compound  case  theory  remark  Eb (positive if bound) vs. interstitial F 7.0 Å into amorphous InGaZnO4, EF at the valence band maximum of amorphous InGaZnO4 [eV]  binding energy relative to interstitial F 7.0 Å into amorphous InGaZnO4, bound positive, midgap Fermi level of amorphous InGaZnO4 [eV]  F binding energy relative to interstitial F 7.0 Å into a-InGaZnO4, positive if bound, EF at the CBM of a-InGaZnO4 [eV]
model 2 of the a-SiO2/a-InGaZnO4 interface with a nearby O vacancy and added F  1.3 Å into the a-InGaZnO4 from interface 2  r2SCAN meta-GGA  one site in one model; a lower structure may be missing; not checked against measurements  1.28  1.83  1.83